First-principles data

C16H12O5Zn in P2/c, #13 | r2SCAN+rVV10 | electron effective mass for density of states calculations: 3.1 m_e | effective conduction band density of states (300 K): 1.4e+20 cm⁻³ | splitting between the lowest and second-lowest conduction bands: 0.10 eV | hole effective mass: 4.2 m_e | hole density-of-states effective mass: 3.8 m_e | valence band effective density of states N_v at 300 K: 1.9e+20 cm⁻³
Rb2Zn(N3)4 in Pca21 | HSE06 | calculated VBM–CBM gap: 5.27 eV
AgAl3Sc3Sn2 in P-62m, #189 | r2SCAN | DOS at E_F with SOC: 0.46 per eV per atom
CuHPO3·2H2O in P212121 | r2SCAN | electron effective mass along c: 5.4 m_e | electron mass parallel to the a-axis: 29 m_e | m_e* along b: 43 m_e
6R-Se2Ta | r2SCAN+rVV10 | average volume of tantalum atoms by Bader partitioning: 13.7 Å3 | average volume of selenium atoms by Bader partitioning: 26.3 Å3
LuCoSn in Pnma | r2SCAN | elastic shear modulus: 51.9 GPa | E: 128 GPa | ν: 0.24 | mass density: 9.84 g/cm³ | B: 80.1 GPa | universal elastic anisotropy index: 0.12
AuPd3Sr2Zn4 in P-4m2, #115 | r2SCAN | interband part of Im ε(ω) at a photon energy of 0.5 eV: 82 | interband part of Im ε(ω) at a photon energy of 0.75 eV: 52 | interband part of Im ε(ω) at a photon energy of 1 eV: 49 | interband part of Im ε(ω) at a photon energy of 1.25 eV: 27 | interband part of Im ε(ω) at a photon energy of 1.5 eV: 24 | interband part of Im ε(ω) at a photon energy of 2 eV: 11
CaGeP in P4/nmm, #129 | r2SCAN | 11 component of the elastic stiffness tensor in Voigt notation: 86.7 GPa | 12 component of the elastic stiffness tensor in Voigt notation: 53.0 GPa | 13 component of the elastic stiffness tensor in Voigt notation: 15.1 GPa | 33 component of the elastic stiffness tensor in Voigt notation: 137 GPa | 44 component of the elastic stiffness tensor in Voigt notation: 12.8 GPa | 66 component of the elastic stiffness tensor in Voigt notation: 52.6 GPa
Ga2Pd4ScZr in P-6m2, #187 | r2SCAN | formation energy per atom: -0.82 eV/atom
Hf3NiCu2Al3 in P-62m | r2SCAN | interband part of Im ε(ω) at a photon energy of 0.5 eV: 45 | interband part of Im ε(ω) at a photon energy of 0.75 eV: 50 | interband part of Im ε(ω) at a photon energy of 1 eV: 39 | interband part of Im ε(ω) at a photon energy of 1.25 eV: 32 | interband part of Im ε(ω) at a photon energy of 1.5 eV: 28 | interband part of Im ε(ω) at a photon energy of 2 eV: 21
Ca3Cr2H12 in P-3m1, #164 | r2SCAN | total magnetic moment per atom: 0.00 μB per atom
double perovskite CoO6Sr2U | r2SCAN+U | electron effective mass for density of states calculations: 39 m_e | effective conduction band density of states (300 K): 6e+21 cm⁻³ | E(next same-spin CB) − E(lowest CB): 0.04 eV | hole effective mass: 1.7 m_e | hole density-of-states effective mass: 1.8 m_e | valence band effective density of states N_v at 300 K: 5.9e+19 cm⁻³
Cl10Cu4K4O in C2/c, #15 | r2SCAN | bulk modulus K: 17 GPa
Ag2CeCl8Pb in P2/m, #10 | r2SCAN+rVV10 | formation energy per atom: -1.50 eV/atom
Br8InNpPb2 in P2/m, #10 | HSE06 | calculated E_g (direct): 2.95 eV
NaO8PdS2 in C2/m, #12 | HSE06 | calculated VBM–CBM gap: 2.01 eV
Ge3IrSr3 in Cmcm, #63 | r2SCAN | interband part of Im ε(ω) at a photon energy of 3 eV: 10 | interband part of Im ε(ω) at a photon energy of 5 eV: 6.7
NiRu3As6P2 in P2/m | r2SCAN | 11 component of the elastic stiffness tensor in Voigt notation: 311 GPa | 12 component of the elastic stiffness tensor in Voigt notation: 123 GPa | 13 component of the elastic stiffness tensor in Voigt notation: 89.6 GPa | 22 component of the elastic stiffness tensor in Voigt notation: 221 GPa | 23 component of the elastic stiffness tensor in Voigt notation: 62.2 GPa | 33 component of the elastic stiffness tensor in Voigt notation: 359 GPa
K4La3O8Pu in R-3m, #166 | r2SCAN | formation energy per atom: -2.83 eV/atom
C10H18BaN2O18 in C2/m | r2SCAN+rVV10 shifted to the HSE06 gap | refractive index at 589 nm for light polarized almost perpendicular to the bc plane: 1.49 | index of refraction at 589 nm for light polarized 3° from the c-axis: 1.62 | RI at 589 nm (along b): 1.73
C10H13AgO2S2 in P-1, #2 | r2SCAN+rVV10 | 45 component of the elastic stiffness tensor in Voigt notation: -1.5 GPa | 46 component of the elastic stiffness tensor in Voigt notation: 0.8 GPa | 56 component of the elastic stiffness tensor in Voigt notation: 0.1 GPa
AsHSr2 in P2_1/c, #14 | r2SCAN+rVV10 | 4s orbital population per As atom (occupied states): 1.8 | occupied As 4s band center relative to the valence band maximum: -8.97 eV | 4p orbital population per As atom (occupied states): 5.0 | occupied As 4p band center relative to the valence band maximum: -0.86 eV | 1s orbital population per H atom (occupied states): 1.6 | occupied H 1s band center relative to the valence band maximum: -3.04 eV
ScMgRu4Ga2 in P4/mmm | r2SCAN | interband part of Im ε(ω) at a photon energy of 3 eV: 11 | interband part of Im ε(ω) at a photon energy of 5 eV: 8.4
Ca3In2Rh in C2/c, #15 | r2SCAN | 4d orbital population per Rh atom (occupied states): 8.8 | occupied Rh 4d band center relative to the Fermi level: -1.98 eV | 5s orbital population per In atom (occupied states): 1.4 | occupied In 5s band center relative to the Fermi level: -5.58 eV | 5p orbital population per In atom (occupied states): 2.9 | occupied In 5p band center relative to the Fermi level: -1.80 eV